Computed values

Compound, Symmetry, Method, Real part of the dielectric function at 633 nm, Absorptive part ε2 of the complex permittivity for 633 nm light
Cu-Zn compound CuZn5, Pmma, r²SCAN, -3.6, 45